With r²SCAN+rVV10, we obtain for a free-standing (011) film of 8 cation layers cut from polar orthorhombic (Pca21) Hf0.5Zr0.5O2 (polar axis c, Hf and Zr in alternate planes, 1×2 cell, with 3 × (F⁻ added on the positive face and O replaced by F on the negative face) per 75 Å² cell) (remark: not checked against measurements) a bulk-referenced out-of-plane strain between cation planes 7 and 8 (labeled from the face with positive bound polarization charge) of -5.9 %.
With r²SCAN+rVV10, we obtain for a free-standing (101) slab of polar orthorhombic (Pca21) ZrO₂ with 12 cation layers (polar along c, F⁻ addition (positive face) paired with O-to-F exchange (negative face), 1 of each per cell, in-plane area 37 Å²) (remark: not checked against measurements) a bulk-referenced out-of-plane strain between cation planes 7 and 8 (labeled from the face with positive bound polarization charge) of -0.3 %, a bulk-referenced out-of-plane strain between cation planes 8 and 9 (labeled from the face with positive bound polarization charge) of 0.7 %, a bulk-referenced out-of-plane strain between cation planes 9 and 10 (labeled from the face with positive bound polarization charge) of -1.6 %, a bulk-referenced out-of-plane strain between cation planes 10 and 11 (labeled from the face with positive bound polarization charge) of 5.8 % and a bulk-referenced out-of-plane strain between cation planes 11 and 12 (labeled from the face with positive bound polarization charge) of -9.6 %.